Simulation summary

Sc4W2In3C3 [C2/c] by r2SCAN -> n(Sc 3d) per atom summed over filled states 1.9, barycentre of the filled part of the Sc 3d band referenced to the Fermi energy -2.36 eV, n(W 5d) per atom summed over filled states 4.8, barycentre of the filled part of the W 5d band referenced to the Fermi energy -3.10 eV, n(In 5s) per atom summed over filled states 1.2, barycentre of the filled part of the In 5s band referenced to the Fermi energy -5.49 eV
triclinic RuMn2CoN4 [P1, No. 1] by r2SCAN -> n(Co 3d) per atom summed over filled states 7.4, barycentre of the filled part of the Co 3d band referenced to the Fermi energy -2.78 eV, n(Mn 3d) per atom summed over filled states 5.3, barycentre of the filled part of the Mn 3d band referenced to the Fermi energy -3.48 eV, n(Ru 4d) per atom summed over filled states 6.5, barycentre of the filled part of the Ru 4d band referenced to the Fermi energy -3.70 eV
orthorhombic PtK2Te2 [Immm, No. 71] by r2SCAN+rVV10 -> n(K 3p) per atom summed over filled states 6.0, centre of gravity of the occupied K 3p states with respect to the top of the valence band -14.36 eV, n(Pt 5d) per atom summed over filled states 9.1, centre of gravity of the occupied Pt 5d states with respect to the top of the valence band -2.66 eV, n(Te 5s) per atom summed over filled states 1.8, centre of gravity of the occupied Te 5s states with respect to the top of the valence band -10.97 eV
orthorhombic Rh2NiCoLa8 [Cmmm, No. 65] by r2SCAN -> n(La 5d) per atom summed over filled states 2.1, barycentre of the filled part of the La 5d band referenced to the Fermi energy -1.72 eV, n(La 4f) per atom summed over filled states 0.2, barycentre of the filled part of the La 4f band referenced to the Fermi energy -1.88 eV, n(Co 3d) per atom summed over filled states 7.9, barycentre of the filled part of the Co 3d band referenced to the Fermi energy -1.79 eV
rhombohedral Al4PtCaGe2 [R-3m, No. 166] by r2SCAN -> n(Pt 5d) per atom summed over filled states 9.1, barycentre of the filled part of the Pt 5d band referenced to the Fermi energy -4.48 eV, n(Al 3p) per atom summed over filled states 2.0, barycentre of the filled part of the Al 3p band referenced to the Fermi energy -4.00 eV, n(Ge 4s) per atom summed over filled states 1.4, barycentre of the filled part of the Ge 4s band referenced to the Fermi energy -8.36 eV
tetragonal PdCs3H5 [P4/mbm, No. 127] by r2SCAN -> n(Cs 5p) per atom summed over filled states 6.0, centre of gravity of the occupied Cs 5p states with respect to the top of the valence band -8.59 eV, n(Pd 4d) per atom summed over filled states 9.3, centre of gravity of the occupied Pd 4d states with respect to the top of the valence band -1.92 eV, n(H 1s) per atom summed over filled states 1.4, centre of gravity of the occupied H 1s states with respect to the top of the valence band -2.14 eV
monoclinic La6C2NS3 [C2/m, No. 12] by r2SCAN -> n(La 5d) per atom summed over filled states 1.7, barycentre of the filled part of the La 5d band referenced to the Fermi energy -2.47 eV, n(La 4f) per atom summed over filled states 0.2, barycentre of the filled part of the La 4f band referenced to the Fermi energy -2.13 eV, n(C 2p) per atom summed over filled states 3.2, barycentre of the filled part of the C 2p band referenced to the Fermi energy -1.21 eV
Sc2(SeO3)(SeO4)(TeO3) [P21/c] by r2SCAN -> n(Se 4p) per atom summed over filled states 1.7, centre of gravity of the occupied Se 4p states with respect to the top of the valence band -5.35 eV, n(O 2p) per atom summed over filled states 4.9, centre of gravity of the occupied O 2p states with respect to the top of the valence band -2.53 eV
Cs2KBiF6 [Fm-3m] by r2SCAN -> n(Cs 5p) per atom summed over filled states 5.9, centre of gravity of the occupied Cs 5p states with respect to the top of the valence band -6.69 eV, n(K 3p) per atom summed over filled states 6.0, centre of gravity of the occupied K 3p states with respect to the top of the valence band -10.71 eV, n(Bi 6s) per atom summed over filled states 1.8, centre of gravity of the occupied Bi 6s states with respect to the top of the valence band -7.08 eV
C9H6O3W [P21/m] by r2SCAN+rVV10 -> n(W 5d) per atom summed over filled states 5.0, centre of gravity of the occupied W 5d states with respect to the top of the valence band -1.86 eV, n(H 1s) per atom summed over filled states 0.7, centre of gravity of the occupied H 1s states with respect to the top of the valence band -6.72 eV, n(C 2p) per atom summed over filled states 2.7, centre of gravity of the occupied C 2p states with respect to the top of the valence band -5.55 eV
monoclinic Cu2Pd2Sc [C2/m, No. 12] by r2SCAN -> n(Sc 3d) per atom summed over filled states 1.8, barycentre of the filled part of the Sc 3d band referenced to the Fermi energy -2.66 eV, n(Pd 4d) per atom summed over filled states 9.4, barycentre of the filled part of the Pd 4d band referenced to the Fermi energy -3.18 eV, n(Cu 3d) per atom summed over filled states 9.8, barycentre of the filled part of the Cu 3d band referenced to the Fermi energy -2.70 eV
orthorhombic Mn4LaSi2 [Cmmm, No. 65] by r2SCAN -> n(Si 3p) per atom summed over filled states 3.3, barycentre of the filled part of the Si 3p band referenced to the Fermi energy -3.07 eV